Calculated properties

* the gas-phase reaction Ag(hfac) + H2O → Ag(OH) + Hhfac, hfac: hexafluoroacetylacetonato: PBE0-D3(BJ) (remark: not checked against measurements) reaction enthalpy at 298 K 120.1 kJ mol⁻¹, reaction entropy at 298 K and 1 bar 23 J/(mol K)
* magnesium and silicon co-doped GaN, rocksalt phase, at 16.7% and 16.7% of the cation sites, respectively, unstressed, disorder represented by a single Ga₃₂Mg₈Si₈N₄₈ quasirandom cell: DFT-PBEsol (remark: the same calculation in r2SCAN+rVV10 missed its lab check) ΔE vs. wurtzite (B4) 614.6 meV per formula unit
* gas-phase reaction CdMe2 + NH3 → CdMe(NH2) + CH4: ωB97M(2)//PBE0-D3(BJ) (remark: not checked against measurements) reaction enthalpy at 298 K -21.4 kJ mol⁻¹
* gas-phase DEA reaction SnHI + e⁻ → SnI + H⁻: ωB97M-V//ωB97X-D3(BJ) (remark: not checked against measurements) thermodynamic threshold (T = 0 K) 1.70 eV
* clean Ru(0001), reaction [C4H7O]* + Ru(EtCp)(dmpd) → dmpd* + [C4H7O]Ru(EtCp)* (Ru(EtCp)(dmpd) = (2,4-dimethylpentadienyl)(ethylcyclopentadienyl)ruthenium) at a full inhibitor layer of butanal (bound by butanal → C4H7O* + ½ H2; 3.8 per nm²), supercell area 1.57 nm², p_gas = 10 Pa: transition-state theory on r2SCAN+rVV10 (remark: not checked against measurements; from a constrained structure, not a true saddle; with estimated vibrations) log10 of the prefactor of the reaction from the adsorbed state in s⁻¹ at 250 °C 14.0, log10 of the rate constant from the adsorbed state in s⁻¹ at 250 °C -36.1
* CdTe in F-43m, interstitial Cu at the intrinsic stacking fault on (111), charge +1: PBEsol on r2SCAN geometries (remark: not checked against measurements) minimum segregation energy over sites in the planar fault, for the side of the polar fault on which the defect has the lower energy, negative if bound to the fault -0.051 eV
* gas-phase ligand exchange Mo(CH2CHCH2)Cp(CO)2 + AlCl3 → MoCpCl(CO)2 + Al(CH2CHCH2)Cl2: r2SCAN-D4//ωB97X-D3(BJ) (remark: not checked against measurements) 298 K enthalpy of the transition structure for elementary step 1 of 2 on the singlet PES relative to infinitely separated reactants 30.3 kJ mol⁻¹
* 4H-SiC in P6₃mc, nearest-neighbor Oᵢ–B_C pair, 4H polytype, charge 0, spin 1/2, on the hexagonal site of C, about Cs symmetry, nucleus: Si with 3 C at 1.87 to 1.89 Å and 1 B at 1.89 Å, 1.89 Å from the atom with the most spin, mean of 2 alike: DD-PBE0 on HSE06 geometries (remark: this charge is never the stable one; the isotropic part lacks core polarization) ²⁹Si isotropic hf coupling (A_xx + A_yy + A_zz)/3 18.2 MHz, axial spin-dipolar term b of the ²⁹Si A-tensor (A∥ = a_iso + 2b) 0.95 MHz
* star-C4 adsorbed on Ru/Si-terminated CsCl-type RuSi(110), star-C4: three bare carbon atoms around a fourth: rev-vdW-DF2 (remark: this method missed its lab check) formation energy relative to CH₄(g) and H₂(g) 8.52 eV
* gas-phase dissociation NbO(OMe)⁺ → Nb(OMe)⁺ + O: ωB97M-V//ωB97X-D3(BJ) (remark: not checked against measurements) dissociation energy at 0 K 6.51 eV
* loss of H⁺ and H₂O from the neutral complex [AgCl(H₂O)₂] to form [AgCl(OH)]⁻ in water: ωB97M-V/C-PCM//B3LYP-D4 with no outer waters and a literature proton hydration energy (remark: the same calculation in ωB97M-V/SMD missed its lab check) acid dissociation exponent at 25 °C 11.7
* otherwise H-covered Ge(001)-2×1, gain peak (mostly the symmetric Si-H stretch of SiH3 bonded to Ge) in the infrared difference spectrum (after less before, reacting groups only, field normal to the surface, 20 cm-1 line width) of the step Si2H6(g) → SiH3* + SiH3* (at the two atoms of one dimer (bare Ge and bare Ge)), 2.6 nm² cell: r2SCAN+rVV10 (remark: not checked against measurements; this method's intensities are noisy on Si and Ge, and weak ones by twofold or more; the product may have lower forms) increase in infrared intensity per cell (equivalent single line of the same height) 42 km/mol
* amorphous Ga-Zn mixed oxide with a molar Ga-to-Zn ratio of 2:1, O atom (bonded to 3 Ga at 1.88 to 1.91 Å), defect-free quenched configuration #2: r2SCAN with semicore states (remark: such values missed their lab check; a learned potential made the glass) ¹⁷O C_Q 6.31 MHz
* amorphous phase of In-Ga-Zn-O with 1:2:1 cation stoichiometry, H atom (neighbours In at 1.76 Å (which has 5 O), Ga at 2.06 Å (4 O); nearest O at 2.41 and 2.58 Å) at an O vacancy holding two H (charge +2; as one H on metal and a hydroxyl; the missing O was bonded to 2 In, 1 Ga and 1 Zn; nearest metals Zn at 2.0 Å, Ga at 2.1 Å, In at 2.5 Å, In at 2.9 Å and Ga at 3.2 Å): LAK on r2SCAN geometries (remark: such values missed their lab check, which had only other elements; a learned potential made the glass) nuclear quadrupole coupling constant C_Q of ²H 0.050 MHz, EFG asymmetry parameter η 0.39
* EtI adsorbed on amorphous HfO2 with 6.7 OH per nm², molecular adsorption, coverage 0.84 nm⁻²: rev-vdW-DF2//r2SCAN+rVV10 (remark: not checked against measurements; one small patch, and a learned potential made the glass) E_slab+ads − E_slab − E_ads,free -0.71 eV
* Cp adsorbed on Si-terminated tetragonal MoSi2(112): RPBE//rev-vdW-DF2 (remark: the same calculation in rev-vdW-DF2 missed its lab check; the surface itself rearranges) formation energy relative to CH₄(g) and H₂(g) 6.39 eV